Ta2S5 [I4/mmm], at 3 GPa | LAK (remark: doubtful: it includes the strain energy of another functional's geometry) | enthalpy relative to the Cmmm structure 278.4 meV/atom